DFT (PBEsol) run on AgBiP2S6 (monolayer, CuInP2S6-type), in a form with no polar shift, on its own relaxed lattice (remark: not checked against measurements) finished: energy relative to the polar form = 7.77 meV per 10-atom cell
r²SCAN+rVV10 run on AgSbP2S6 (monolayer, CuInP2S6-type), in a form with no polar shift, on the polar form's lattice (remark: not checked against measurements; it has no polar well) finished: energy relative to the polar form = 0.0 meV per 10-atom cell
HSE06 on r²SCAN+rVV10 geometries run on CuInP2Se6 (monolayer, CuInP2S6-type), at +2% biaxial strain, in a form with no polar shift, on the polar form's lattice (remark: not checked against measurements) finished: energy relative to the polar form = 161.61 meV per 10-atom cell
r2SCAN meta-GGA run on CuLaP2Se6 (monolayer, CuInP2S6-type), in a form with the mobile ion in the middle plane, moved towards the other metal, on the polar form's lattice (remark: not checked against measurements) finished: energy relative to the polar form = 125.20 meV per 10-atom cell